When tetragonal Cu₄ZnS₃ (I4̄m2) is calculated with hybrid DFT (HSE06), the computed band gap is 0.90 eV.

We ran DD-r2SCANH with spin-orbit coupling on hexagonal LiBaSb (P6₃/mmc) and found that its computed band gap is 1.38 eV.